Calculated properties

| crystal | symmetry | system | theory | result |
|---|---|---|---|---|
| Hg2Si3O8 | P21/c, No. 14 | - | r²SCAN | E_f -2.2 eV/atom |
| Li4Mg2GaAl | P-4m2, No. 115 | - | r²SCAN | room-temperature resistivity 9 micro-ohm cm |
| BaMgSnWO6 | R3m | - | r²SCAN | cell volume per atom 13 A^3/atom |
| SrCu4Zn2 | Pnma, No. 62 | - | r²SCAN | DOS at EF 0.339 per eV per atom |
| Mg2Ti8N11 | P-1, No. 2 | - | r²SCAN, from the optical spectrum | intraband plasma frequency 3.21 eV |
| Sc2IrZn | Fm-3m, No. 225 | - | r²SCAN | electrical resistivity of a square nanowire 8 nm wide at 300 K (r2SCAN) 28.3 micro-ohm cm |
| Cu2MoO4 | P2/c, No. 13 | temperature: 900, bands: hse06, carriers: electrons, doping: 19 | perturbation theory (r²SCAN+U) | high-frequency dielectric constant used as input to AMSET 7.6 |
| Cr4Ti5GeO18 | P1, No. 1 | - | r²SCAN+U | shear modulus μ 103 GPa; E 265 GPa |
| Cs2BaPbF6 | P21/c, No. 14 | - | r²SCAN+rVV10 | incompressibility 42 GPa |
| NASICON-type MnTi4(PO4)6 | - | - | r²SCAN | shear modulus μ 58 GPa; E 149 GPa |
| VW7 | Im-3m | - | Meep, on r²SCAN+rVV10 | WGP extinction ratio at 248 nm 38.2 dB; transmission of the wire grid at 248 nm 47 % |
| RaTiO3 | R3m, No. 160 | - | r²SCAN | cell volume per atom 14 A^3/atom |
| NiAl2 | Fm-3m, No. 225 | - | r²SCAN | ρ_calc 4.17 g/cm³; DOS at EF 0.414 per eV per atom |
| PbSb2O6-type SrSb2O6 | - | - | r²SCAN+rVV10 | E_f -2.1 eV/atom |
| SrPd3Ag2 | P6/mmm, No. 191 | - | r²SCAN | shear modulus μ 43 GPa; E 114 GPa |
| ZnTe | P6422, No. 181 | - | DD-r²SCANH with spin-orbit coupling | excess of the smallest direct bandgap over the fundamental bandgap at the DD-r2SCANH level 0.03 eV |